* Al₆As₆GaSb (R3m, no. 160), neutral H interstitial, 42-atom cell, from the pure elements: DFT-LDA (remark: doubtful: it includes the strain energy of another functional's geometry) formation energy 1.50 eV